Simulation summary

Compound; Symmetry; System; Functional; Remark; Result
reaction Me-amd* → CH3NC(CH3)NCH2* + H* on Ni/Si-terminated NiSi(111); -; Me-amd: N,N'-dimethylacetamidinate; harmonic transition-state theory on RPBE//rev-vdW-DF2; -; "log10(k_f/s⁻¹) at 200 °C -2.1; log10(k_f/s⁻¹) at 300 °C 0.5; log10(k_f/s⁻¹) at 400 °C 2.3; log10 of the reverse rate constant in s⁻¹ at 300 °C, per site at unit coverages -0.4"
zinc-blende GaP; F-43m; Tc-for-Ga substitution, total spin moment of 0 μB in the 0 charge state and 1 μB in the -1 charge state; r2SCAN; "from an extrapolated curve; such barriers missed their lab check, and real ones can be far lower"; classical electron-capture energy barrier from the crossing of the configuration-coordinate curves, initial charge 0 0.10 eV
Ru(0001), with a quarter layer of O in hcp hollows (2×2); -; reaction RuCp2 → Ru(C5H5)* + C5H5* (RuCp2 = bis(cyclopentadienyl)ruthenium), 1.01 nm² cell; r2SCAN+rVV10; not checked against measurements; ΔE, separated reactants → adsorbed products, annealed surface -1.62 eV
gaseous AsH3; -; name: arsine; r2SCAN-D4//ωB97X-D3(BJ); -; IE_ad 9.72 eV
amorphous Si4O5N2; -; one HCl molecule, at one cell's bottleneck, in a ring of 7 Si, 3 N and 4 O atoms, centred 2.14 Å from the nearest atom of the undisturbed glass, closest contact H to O 1.55 Å; rev-vdW-DF2 on r2SCAN+rVV10 geometries; "not checked against measurements; a learned potential made the glass; for the intact gas, which may also react with the glass; a lower path may be missing; the top is approximate, as no saddle converged"; "permeation barrier (highest point on the lowest-barrier path through the glass, relative to the free gas) 2.69 eV; migration barrier from the lowest-energy site to the highest saddle point on the most favorable path through the glass 2.80 eV"
wurtzite-type Al0.67Sc0.33N with gallium substituted on 8.33% of the cation sites; -; (0001) thin film under +2% biaxial strain, one quasirandom Al28Sc16Ga4N48 supercell; r2SCAN+rVV10; not checked against measurements; "clamped static relative permittivity perpendicular to the c axis 9.90; ε_33^S (static) 15.13"
NO adsorbed on bare Ti(0001); -; coverage 0.84 per nm², intact; r2SCAN+rVV10; "the slab's magnetism is unchecked; the slab's magnetism is probably much exaggerated; at best metastable, as a reacted form is lower in r2SCAN+rVV10; some Bader basins are ill defined"; adsorbate charge state from Bader charge analysis (net charge, electron gain negative) -1.77 e
thermal ALD of Rh on Rh(111) from Rh(CH2CHCH2)3, then HI, then H2; -; doses: 10 Pa for 2 s then 100 Pa for 10 s then 100 Pa for 10 s, with 5 s purges; a mean-field microkinetic model on RPBE//rev-vdW-DF2 (worse than guessing on published processes); "this model missed its lab check; the model has no sink for the precursor's carbon, so any that stays limits growth; no growth of Rh; that may be false, as this functional puts deposition too far uphill"; "net Rh gain per ALD cycle at a substrate temperature of 100 °C 0.00 atoms/nm²; net Rh gain per ALD cycle at a substrate temperature of 200 °C 0.00 atoms/nm²; net Rh gain per ALD cycle at a substrate temperature of 300 °C 0.00 atoms/nm²; net Rh gain per ALD cycle at a substrate temperature of 400 °C 0.00 atoms/nm²"
a-SiO2 with an OH site density of 4.1 sites/nm²; -; "reaction Ru(tmm)(CO)3 → Ru(tmm)(CO)2* + CO (Ru(tmm)(CO)3 = tricarbonyl(trimethylenemethane)ruthenium) at a full inhibitor layer of HCOOH (bound by HCOOH + OH* → CHO2* + H2O; 4.1 per nm²), 1.45 nm² supercell, gas pressure 10 Pa"; transition-state theory on rev-vdW-DF2//r2SCAN+rVV10; "not checked against measurements; one patch of a glass that a learned potential made; the separated products may be too high; the slab has a lower form; with estimated vibrations"; "k_B T² d ln k_des/dT for the gaseous product at 250 °C 0.23 eV; log10 of the desorption rate constant of the gaseous product in s⁻¹ at 250 °C 12.9"
gas-phase reaction SnCl3(OMe) → SnHCl3 + HCHO; -; -; PBE0-D3(BJ); not checked against measurements; "enthalpy of activation at 298 K (one step) 221.3 kJ mol⁻¹; one-step activation entropy at 298 K and 1 bar -7 J/(mol K)"
aqueous [Ta(SO4)(OH)3(H2O)2]; -; "octahedral, singlet, ligand bound by 1 sulfuryl O; ligand, in any protonation state: sulfate"; ωB97M-V/SMD//B3LYP-D4 with 12 explicit outer waters; -; sum of IAO charges on the outer-shell water molecules 0.17 e
intermediate in the aqueous cleavage of the Si-C bond of SiF3-CH3 (a cluster model of a low-k organosilicate) by acid hydrolysis with H3O⁺; -; "6 further explicit waters, etchant at 1 mol/L, associative path; at this point: adduct"; B3LYP-D4/C-PCM; -; "length of the Si–C bond to the leaving group 1.859 Å; Si–O bond distance (new bond) 1.685 Å; angle of the new bond relative to the bond to the leaving group 124 °"
wurtzite Al0.75Sc0.25N with silicon substituted on 12.5% of cation sites and a compensating cation-vacancy concentration of 4.17% of cation sites; -; unstressed, one Al28Sc12Si6N48 SQS, +P to −P along the lowest unconstrained path located, 48 f.u. switched; r2SCAN; not checked against measurements; polarization reversal barrier 63.6 meV per formula unit
amorphous InGaZnO4; -; "O atom (bonded to 1 In, 2 Ga and 1 Zn; 3.18 Å from the defect) at interstitial H (charge +1; as a hydroxyl; nearest metals In at 2.3 Å, Ga at 2.4 Å, In at 2.5 Å, Ga at 2.6 Å and Ga at 2.9 Å)"; LAK on r2SCAN geometries; "such values missed their lab check; a learned potential made the glass"; electric quadrupole coupling constant C_Q of the O-17 nucleus 3.52 MHz
the reaction Mo(NH3)F4* → MoF4* + NH3* on Mo/N-terminated β-Mo2N(001); -; -; harmonic transition-state theory on RPBE//rev-vdW-DF2; the barrier may be too low, as DFT didn't follow the whole path; "log10(k_f/s⁻¹) at 200 °C 1.9; log10(k_f/s⁻¹) at 300 °C 3.7; log10(k_f/s⁻¹) at 400 °C 5.0"
a-InZnO (In:Zn = 1:1); -; "O atom (bonded to 2 In and 2 Zn; 3.04 Å from the defect) at interstitial H (charge -1; as H on metal; nearest metals In at 1.8 Å, Zn at 2.3 Å, Zn at 2.6 Å, Zn at 2.7 Å and In at 3.2 Å)"; HSE06 on r2SCAN geometries; "such values missed their lab check; a learned potential made the glass; usually not the lowest form at this charge"; electric quadrupole coupling constant C_Q of the O-17 nucleus -1.44 MHz
aqueous conversion of [Co(C2H3N4)(H2O)5]⁺ (octahedral, quartet, ligand bound by 1 ring N) to [Co(C2H4N4)(OH)(H2O)3]⁺ (square pyramidal, quartet, ligand bound by 1 ring N, protonated at ring N); -; "balanced by liquid water; ligand, in any protonation state: 3-amino-1,2,4-triazole"; LC-ωPBE-D3(BJ)/SMD//B3LYP-D4 with no outer waters; not checked against measurements; standard free energy change ΔG° at 25 °C -0.3 kJ mol⁻¹
a-TiO2 with an OH site density of 4.1 sites/nm²; -; "reaction O-H* + TiCl4 → O-TiCl3* + HCl at a full inhibitor layer of butanethiol (bound by BuSH + OH* → C4H9S* + H2O; 2.7 per nm²), 1.46 nm² surface unit cell"; optB88-vdW//r2SCAN+rVV10; "not checked against measurements; one patch of a glass that a learned potential made"; ΔE_r for forming the adsorbed products from the non-interacting reactants -0.76 eV
CH3C_ads → CH3_ads + C_ads step on Si-terminated TiSi2(111) with the C54 structure; -; -; harmonic transition-state theory on RPBE//rev-vdW-DF2; -; "log10(k_f/s⁻¹) at 200 °C 0.2; log10(k_f/s⁻¹) at 300 °C 2.5; log10(k_f/s⁻¹) at 400 °C 4.1"
W(110) (clean surface); -; "tetrakis(ethylmethylamido)hafnium adsorbed on a full inhibitor layer of ethanol (bound by EtOH → C2H5O* + ½ H2; 6.7 per nm²), 1.48 nm² surface unit cell"; transition-state theory on optB88-vdW//r2SCAN+rVV10; "not checked against measurements; with estimated vibrations"; "log10 of the first-order rate constant for molecular desorption in s⁻¹ at 150 °C 9.9; log10 of the first-order rate constant for molecular desorption in s⁻¹ at 250 °C 11.9"
bilayer van der Waals heterostructure of PtS2 on HfS2 with parallel AbC AbC stacking; -; registry given bottom first, anions in caps, strained to a shared lattice constant a; HSE06 on r2SCAN+rVV10 geometries; not checked against measurements; computed bandgap 1.71 eV
A-type La2O3; -; Zr-for-La substitution; r2SCAN with HSE06 band edges; "a charge may not be stable; a lower state may be missing; a further charge may be stable; this method missed its lab check"; highest stable charge state 1 e
PtSe2(1L)/Ga2S3(1L) stack (polar Ga2S3, α-In2Se3 prototype); -; commensurate 1×1 on 1×1 cell with the polar layer strained, its dipole moment away from PtSe2, contact on its octahedrally coordinated side; HSE06 on r2SCAN+rVV10 geometries; not checked against measurements; computed bandgap 0.96 eV
gaseous ZrMeCl2; -; name: dichloro(methyl)zirconium; PBE0-D3(BJ)//ωB97X-D3(BJ); not checked against measurements; "vertical IP 7.61 eV; IE_ad 7.25 eV; vertical electron affinity EA_v 0.87 eV"